First-principles data

anti-Th3P4-type La4Sb3, neutral lanthanum vacancy, 28-atom cell, La-rich | r2SCAN (remark: doubtful: it includes the strain energy of another functional's geometry) | defect formation energy 1.7 eV
Zr3NbC4 (R-3m), neutral Zr vacancy (site 2 of 2), 32-atom cell, from the pure elements | PBE | defect formation energy 8.8 eV
Föppl-structure LiO, neutral oxygen vacancy, 32-atom cell, Li-rich | PET-OMat-S (machine-learned potential) | defect formation energy -2.0 eV
ordered GaSe0.75S0.25 (P3m1, no. 156), neutral selenium vacancy (site 3 of 3), under -2.4% of biaxial strain in the (0001) plane, 32-atom cell, from the pure elements | SevenNet-0+D3(BJ) (machine-learned potential) | defect formation energy 2.0 eV
Cu2Mn2AsSb (P4mm, no. 99), neutral copper vacancy, 24-atom cell, from the pure elements | MACE-MPA-0 (machine-learned potential) (remark: not the ground state) | defect formation energy -0.3 eV
GeSi4C5 (R3m), neutral Si-on-C antisite (site 3 of 5), 40-atom cell, from the pure elements | PBE+D3(BJ) (remark: doubtful: it includes the strain energy of another functional's geometry) | defect formation energy 3.6 eV
CaHfAs2 (R-3m, no. 166), neutral calcium vacancy, under -0.5% of biaxial strain in the (0001) plane ({111} on the underlying cubic axes), 28-atom cell, from the pure elements | PBEsol | defect formation energy 4.0 eV
K2TiF6 (P-3m1, no. 164), neutral interstitial fluorine, 27-atom cell, from the pure elements | r2SCAN (remark: doubtful: it includes the strain energy of another functional's geometry) | defect formation energy 1.0 eV
TaWS4 (P-3m1), neutral W vacancy, 36-atom cell, from the pure elements | PET-MAD-S 1.6 (machine-learned potential) (remark: doubtful: it includes the strain energy of another functional's geometry) | defect formation energy 5.6 eV
Sn2PtS4Se2 (P-3m1, no. 164), neutral platinum-on-tin antisite, 36-atom cell, from the pure elements | PET-MAD-S 1.6 (machine-learned potential) (remark: doubtful: it includes the strain energy of another functional's geometry) | defect formation energy -0.2 eV
YSc3AlN5 (R3m), neutral N interstitial, 30-atom cell, from the pure elements | SevenNet-l3i5 (machine-learned potential) | defect formation energy 1.9 eV
ZrSiS (P4/nmm), neutral S-on-Si antisite, 24-atom cell, from the pure elements | PBEsol | defect formation energy 0.4 eV
ordered Ge2.5Si0.5N4 (I-4, no. 82), neutral interstitial oxygen atom, 28-atom cell, from the pure elements | SevenNet-0 (machine-learned potential) | defect formation energy 1.3 eV
ThPt2 (Fd-3m, no. 227), neutral thorium vacancy, 24-atom cell, Pt-rich | PET-MAD-S 1.6 (machine-learned potential) | defect formation energy -3.4 eV
GeSi4C (P3m1, no. 156), neutral germanium vacancy, 24-atom cell, from the pure elements | PBEsol | defect formation energy 3.2 eV
Nb2CP (P63/mmc), neutral Nb vacancy, 32-atom cell, from the pure elements | SCAN (remark: doubtful: it includes the strain energy of another functional's geometry) | defect formation energy 3.4 eV
Na2SrCdSb2 (Pmc2_1, no. 26), neutral cadmium-on-strontium antisite, 24-atom cell, from the pure elements | PBEsol | defect formation energy 2.6 eV
Ti5Ge3 (P63/mcm), neutral N interstitial, 32-atom cell, Ge-rich | MACE-MPA-0 (machine-learned potential) | defect formation energy -3.8 eV
Li2AuGa (F-43m, no. 216), neutral lithium-on-gallium antisite, 32-atom cell, from the pure elements | vdW-DF-cx (remark: doubtful: it includes the strain energy of another functional's geometry) | defect formation energy 0.6 eV
tetragonal AgGaS2, neutral silver vacancy, 32-atom cell, from the pure elements | revPBE (remark: doubtful: it includes the strain energy of another functional's geometry) | defect formation energy 0.6 eV
Re2C (P6_3/mmc, no. 194), neutral carbon vacancy, 24-atom cell, C-rich | PBE | defect formation energy 1.7 eV
ordered Mg0.125Zn0.875O (Pm, no. 6), neutral oxygen vacancy (site 3 of 8), 32-atom cell, from the pure elements | PBE+D4 (remark: doubtful: it includes the strain energy of another functional's geometry) | defect formation energy 4.1 eV
ordered Ga1.5Al0.5O3 (Cm, no. 8), neutral interstitial oxygen, 30-atom cell, from the pure elements | SevenNet-0 (machine-learned potential) | defect formation energy 2.1 eV
HfSnO4 (P2_1/m, no. 11), neutral oxygen vacancy (next to 1 Hf and 3 Sn), 24-atom cell, from the pure elements | optB88-vdW (remark: doubtful: it includes the strain energy of another functional's geometry) | defect formation energy 4.1 eV